CoCaSi2 [P2_1/m, No. 11] by r2SCAN meta-GGA → single-crystal elastic constant C46 -4.5 GPa
InAuCa [Pnma, No. 62] by r2SCAN meta-GGA → single-crystal elastic constant C44 42.7 GPa, single-crystal elastic constant C55 16.4 GPa, single-crystal elastic constant C66 21.4 GPa
Bi2W3O16Te2 [C2/c, No. 15] by r2SCAN meta-GGA → single-crystal elastic constant C11 92.6 GPa, single-crystal elastic constant C12 29.6 GPa, single-crystal elastic constant C13 23.6 GPa, single-crystal elastic constant C22 137 GPa, single-crystal elastic constant C23 45.1 GPa, single-crystal elastic constant C33 103 GPa
Cr3Zn3O8 [R-3m, No. 166] by r2SCAN+U → single-crystal elastic constant C11 324 GPa, single-crystal elastic constant C12 138 GPa, single-crystal elastic constant C13 126 GPa, single-crystal elastic constant C33 301 GPa, single-crystal elastic constant C44 51.1 GPa, single-crystal elastic constant C14 14.5 GPa
ZnRhCoTa [F-43m, No. 216] by r2SCAN meta-GGA → single-crystal elastic constant C11 278 GPa, single-crystal elastic constant C12 182 GPa, single-crystal elastic constant C44 118 GPa
BaFe2Se4O12 [P2/c, No. 13] by r2SCAN+U → single-crystal elastic constant C46 5.0 GPa
In3AgPd2YLa2 [Amm2, No. 38] by r2SCAN meta-GGA → single-crystal elastic constant C11 92.2 GPa, single-crystal elastic constant C12 69.6 GPa, single-crystal elastic constant C13 76.4 GPa, single-crystal elastic constant C22 117 GPa, single-crystal elastic constant C23 49.8 GPa, single-crystal elastic constant C33 109 GPa
MoTa [Cmmm, No. 65] by r2SCAN meta-GGA → single-crystal elastic constant C11 379 GPa, single-crystal elastic constant C12 155 GPa, single-crystal elastic constant C13 176 GPa, single-crystal elastic constant C22 315 GPa, single-crystal elastic constant C23 196 GPa, single-crystal elastic constant C33 375 GPa